formula, space group, system, functional, remark, result
hexagonal MoP (molybdenum phosphide), #187, "vacancy-mediated migration of silicon, occupying the Mo lattice site, associated with a missing Mo atom", r²SCAN, not checked against measurements; a structure wasn't relaxed in its final electronic state; activation energies built on it missed their lab check, "migration energy in the (001) plane 3.53 eV; upper-bound activation energy for migration in three dimensions 4.55 eV; maximum saddle-point energy of the dopant-moving jumps, with the lowest dopant–vacancy pair as zero 3.53 eV"
diffusion of the pair of substitutional Ni and a vacancy on Al sites along the (112)[1-10] symmetric tilt grain boundary in θ-CuAl2, -, -, r²SCAN, "not checked against measurements; the defect's lowest form includes an antisite, and might come apart; a path might leave an antisite behind; a lower path may exist", "diffusion barrier along [1-10] 1.62 eV; diffusion barrier along [11-1] 1.62 eV; minimum migration barrier over directions, relative to the bulk value 0.75 eV; migration barrier in the easiest direction minus the bulk's, plus the segregation energy -1.37 eV"
tetragonal WSi2 (tungsten disilicide), #139, Ir_i migration, r²SCAN, not checked against measurements, migration energy in the (001) plane 3.64 eV; upper-bound activation energy for migration in three dimensions 4.11 eV
migration of Ta vacancies along the (10-13) twin boundary in TaN with the WC structure, -, -, r²SCAN, not checked against measurements, "diffusion barrier along [1-210] 2.41 eV; diffusion barrier along [30-3-2] 3.35 eV; minimum migration barrier over directions, relative to the bulk value 0.35 eV; migration barrier in the easiest direction minus the bulk's, plus the segregation energy -0.94 eV"
cubic W (tungsten), #223, Fe_i migration, RPBE on r2SCAN geometries, not checked against measurements; activation energies built on it missed their lab check, activation energy for migration in three dimensions 0.71 eV
zinc-blende gallium(III) phosphide, -, "Be_i migration, path: the lowest for long-range travel, charge +2", r²SCAN, not checked against measurements, "diffusion barrier 0.97 eV; activation volume for migration (positive when the barrier increases with pressure) -0.9 Å³; rate of change of the diffusion barrier with equibiaxial tensile strain in the (001) plane, lowest value over orientations 1 meV/%; highest slope of migration energy vs. tensile biaxial strain in the (001) plane among hop orientations 8 meV/%; smallest signed change in migration barrier per unit tensile strain over all orientations, uniaxial stress along [110] -18 meV/%; maximum strain derivative of the migration barrier over orientations, uniaxial stress along [110] (tensile strain positive) 21 meV/%"
hexagonal Pd2Si (palladium silicide), #189, "vacancy-mediated migration of iridium, occupying the Pd lattice site, associated with a missing Pd atom", RPBE on r2SCAN geometries, not checked against measurements; activation energies built on it missed their lab check, "diffusion barrier along [001] 1.35 eV; upper-bound activation energy for migration in three dimensions 1.58 eV; maximum saddle-point energy of the dopant-moving jumps, with the lowest dopant–vacancy pair as zero 1.35 eV"
HfN, Fm-3m, Nb migration by the interstitial mechanism, optB86b-vdW on r2SCAN geometries, not checked against measurements, "activation energy for migration in three dimensions 1.46 eV; formation energy of the highest transition state for Nb migration, referenced to bulk Nb 12.52 eV"